According to RPBE, a Si dangling bond (backed by two O and one Si) near the interface of SiO2 on Si(111) (1.4 Å into the amorphous SiO2 from interface 1, total charge 0, reaction: Si• + HCl → Si-Cl + H) (remark: one path at one site in one model; the released atom ends up bonded, not free; the start was held apart, and is no minimum; the path dips below its start; not checked against measurements) has an energy change of the reaction (products minus reactants) of -1.14 eV.
According to r²SCAN, an O vacancy near the SiO2/strained-Si0.5Ge0.5(001) interface, strain set by Si (2.0 Å into the amorphous SiO2 from interface 1, total charge +1, reaction: among the atoms of Si-H-Si, a step that breaks Si-H and forms Si-Si and O-H) (remark: one path at one site in one model; the products have a lower arrangement; not checked against measurements) has an energy change of the reaction (products minus reactants) of 1.08 eV.